TlBiSe2 (R-3m) by r2SCAN+rVV10 => mean phonon frequency ⟨ω⟩ for Tl atoms 44 cm^-1, mean phonon frequency ⟨ω⟩ for Bi atoms 69 cm^-1, mean phonon frequency ⟨ω⟩ for Se atoms 113 cm^-1
hexagonal Ca<sub>3</sub>V<sub>2</sub>O<sub>3</sub>S<sub>4</sub> (P6<sub>3</sub>) by DFT (r2SCAN) => mean phonon frequency ⟨ω⟩ for Ca atoms 162 cm^-1, mean phonon frequency ⟨ω⟩ for V atoms 300 cm^-1, mean phonon frequency ⟨ω⟩ for O atoms 422 cm^-1, mean phonon frequency ⟨ω⟩ for S atoms 225 cm^-1
monoclinic Na<sub>2</sub>Ca<sub>3</sub>Br<sub>8</sub> (C2/m) by r2SCAN+rVV10 => mean phonon frequency ⟨ω⟩ for Na atoms 142 cm^-1, mean phonon frequency ⟨ω⟩ for Ca atoms 180 cm^-1, mean phonon frequency ⟨ω⟩ for Br atoms 91 cm^-1
monoclinic Bi<sub>3</sub>O<sub>4</sub>Cl (C2/c) by DFT (r2SCAN) => mean phonon frequency ⟨ω⟩ for Bi atoms 107 cm^-1, mean phonon frequency ⟨ω⟩ for O atoms 374 cm^-1, mean phonon frequency ⟨ω⟩ for Cl atoms 102 cm^-1
triclinic BaFe<sub>2</sub>(PO<sub>4</sub>)<sub>2</sub> (P1) by r2SCAN+U => mean phonon frequency ⟨ω⟩ for Ba atoms 84 cm^-1, mean phonon frequency ⟨ω⟩ for Fe atoms 199 cm^-1, mean phonon frequency ⟨ω⟩ for P atoms 636 cm^-1, mean phonon frequency ⟨ω⟩ for O atoms 497 cm^-1
Ag2BeSnS4 (I-4) by DFT (r2SCAN) => mean phonon frequency ⟨ω⟩ for Ag atoms 69 cm^-1, mean phonon frequency ⟨ω⟩ for Be atoms 458 cm^-1, mean phonon frequency ⟨ω⟩ for Sn atoms 143 cm^-1, mean phonon frequency ⟨ω⟩ for S atoms 254 cm^-1
tetragonal Cu<sub>2</sub>MgSnTe<sub>4</sub> (P-42m) by r2SCAN+rVV10 => average phonon frequency ⟨ω⟩ 130 cm^-1, first-moment Debye temperature 250 K, max. phononic bandgap width 64 cm^-1, vibrational energy at 0 K 24.2 meV/atom, specific heat c<sub>v</sub> at 298 K 0.245 J/(g K)
hexagonal holmium trihydroxide by DFT (r2SCAN) => mean phonon frequency ⟨ω⟩ for Ho atoms 133 cm^-1, mean phonon frequency ⟨ω⟩ for O atoms 404 cm^-1, mean phonon frequency ⟨ω⟩ for H atoms 1619 cm^-1